DFT results

HSE06 gives Ag$_{9}$Ga$_{2}$Sn$_{16}$ (space group I4mm) (middle pair) a density of electronic states g(E) within roughly 0.4 eV on either side of the Fermi level of 0.348 states/eV per atom.
HSE12s gives AgBa$_{2}$Sn$_{4}$Zn$_{3}$ (space group P-4m2) a density of electronic states g(E) within roughly 0.4 eV on either side of the Fermi level of 0.289 states/eV per atom.
HISS predicts that Au incorporated on the Zn sublattice (next to 5 Ir, 1 Sr and 4 Zn) in Ir$_{5}$SrZn$_{7}$ (space group C2) (1/14 substitution) has a density of electronic states g(E) within roughly 0.4 eV on either side of the Fermi level of 0.346 states/eV per atom.
PBEsol gives Cr incorporated on the vanadium sublattice in C$_{3}$Nb$_{2}$V$_{2}$ (space group C2/m) (x_Cr = 10%) a density of electronic states g(E) within roughly 0.4 eV on either side of the Fermi level of 0.496 states/eV per atom.
r²SCAN+rVV10 gives NiSi$_{4}$Ti$_{2}$Zr (space group Pm) (remark: doubtful: the average over energy may be far from the value at the Fermi level itself, and can even change the other way) a density of electronic states g(E) within roughly 0.4 eV on either side of the Fermi level of 0.540 states/eV per atom.
r2SCAN gives Si substituting for Ga in Ca2Mg3Ga (space group R-3m) (12.5% Si) a density of electronic states g(E) within roughly 0.4 eV on either side of the Fermi level of 0.573 states/eV per atom.
SCAN+rVV10 gives CuInSc (space group P6$_{3}$/mmc) a density of electronic states g(E) within roughly 0.4 eV on either side of the Fermi level of 0.637 states/eV per atom.
r2SCAN gives Ir$_{2}$RhW (space group Amm2) a density of electronic states g(E) within roughly 0.4 eV on either side of the Fermi level of 0.595 states/eV per atom.